crystal & space group & case & theory & mean radial displacement of the defect's first coordination shell (positive outward) [Å] & maximum host-atom displacement [Å] \\
\hline
Sn$_{3}$Ge$_{2}$Se$_{10}$ & P$\bar{1}$, No. 2 & neutral vacancy on the Se sublattice (site 4 of 5), 30-atom cell & r²SCAN+D3(BJ) & 0.193 & 0.296 \\
MgMn2Rh3 & P4/mmm & neutral Rh-on-Mn antisite, 24-atom cell & r2SCAN & 0.022 & 0.040 \\
Zn$_{4}$PtMg$_{5}$ & P4/mmm, No. 123 & neutral vacancy on the Zn sublattice (8-fold site), 40-atom cell & r2SCAN & -0.082 & 0.190 \\
Ru$_{2}$YbP$_{2}$ & I4/mmm, No. 139 & neutral vacancy on the P sublattice, 25-atom cell & r2SCAN & 0.069 & 0.093 \\